Simulation summary

Crystal, Symmetry, Case, Method, Remark, Result
amorphous InGaZnO4 with 6.9 OH per nm², -, "band of the bend of OH bonded to Ga and In (the lower in wavenumber of 2 such; one mode per cell) at the reacting site after the step O-H* + Si(OEt)4 → O-Si(OEt)3* + EtOH, 1.2 nm² cell", rev-vdW-DF2, "not checked against measurements; one small patch, and a learned potential made the glass; the product may have lower forms; less sure, as it couples to atoms that were held", "infrared intensity (per cell, field normal to the surface) 5.5 km/mol"
beta-trisilicon tetranitride, -, "Ti atom occupying a Si lattice site complexed with a missing N atom, energetically preferred configuration in each charge state", DD-r²SCAN, not checked against measurements, "lowest principal value of the elastic dipole (positive if it expands the crystal) (charge -1, Fermi level at the valence band top) 0.0 eV; middle principal value of the elastic dipole (positive if it expands the crystal) (charge -1, Fermi level at the valence band top) 7.0 eV; highest principal value of the elastic dipole (positive if it expands the crystal) (charge -1, Fermi level at the valence band top) 9.7 eV"
3C-carborundum, -, "Y atom occupying a Si lattice site, q = +1, spin state 2S = 2", r2SCAN meta-GGA, -, displacement of Y from the lattice site 0.16 Å
amorphous In-Ga oxide (In:Ga = 2:1), -, "In atom (with a share of the trapped electrons; neighbours O at 2.09, 2.15, 2.21 and 2.22 Å; nearest metal Ga at 2.62 Å; 3.38 Å from the defect) at an O vacancy holding one H (charge -1; as H on metal; the missing O was bonded to 2 In and 1 Ga; nearest metals In at 1.9 Å, In at 2.0 Å, Ga at 2.8 Å, In at 3.4 Å and In at 3.4 Å)", HSE06 on r²SCAN geometries, "such values missed their lab check, which had only other elements; a learned potential made the glass; it may ionize in a larger cell; metals trap two of the electrons, and in HSE06 such forms are almost never as stable as charge +1; includes a lasting rearrangement of the glass; the sign means little, as η is near 1", quadrupole coupling C_Q of ¹¹⁵In 232 MHz; field-gradient asymmetry η 0.95
"surface reaction SiF4* → SiF3* + F* over IrSi(011), Si-terminated, axes b < a < c, with a preadsorbed Si density of 15.3 per nm²", -, A = 1.57 nm², RPBE//rev-vdW-DF2, "the surface itself rearranges; the layer is metastable; DFT didn't follow the whole path; the reactant is unbound in this method, so this means little", activation barrier from the adsorbed reactant 1.03 eV
diamond-cubic Ge, Fd-3m, "C on Ge's site next to a vacancy of Ge, at the measured lattice, charge -2, spin 1, about Cs symmetry, nucleus: Ge with 1 C at 1.99 Å and 3 Ge at 2.48 to 2.51 Å, 1.99 Å from the atom with the most spin, mean of 3 alike", r²SCAN on HSE06 geometries, -, net spin on the atom (in its Voronoi cell) -0.015 electrons
"hydroxyl-terminated β-Ga2O3(010), 5.8 terminal OH and 5.8 bridging OH per nm²", -, "reaction O-H* + WF6 → O-WF5* + HF (first ligand exchange), surface supercell of 1.37 nm²", HSE06-D3(BJ)//r²SCAN+rVV10, r2SCAN+rVV10 missed its lab check on barriers; a higher saddle may lie on the way; a lower path may exist; a more strongly bound state lies off this path, activation barrier (from the adsorbed state) 0.58 eV
wurtzite Al0.75Sc0.25N with Zn on 4.17% of the cation sites and Hf on 4.17% of the cation sites, -, "stress-free, one quasi-random Al32Sc12Hf2Zn2N48 cell, uniform polarization reversal through the layered hexagonal structure", DFT-LDA, not checked against measurements, "switching barrier 63.7 meV per formula unit; energy of the reversed state relative to the start, with the dopants left in place 9.3 meV per formula unit; spontaneous polarization (half the charge switched along c) 112.2 μC/cm²"